Simulation summary

compound & case & functional & adatom-side work function [eV] \\
\hline
single Ca adatom on free-standing graphene containing a reconstructed V2(555-777) divacancy & adsorption geometry, 70-atom sheet under periodic boundary conditions & r²SCAN+rVV10 & 2.90 \\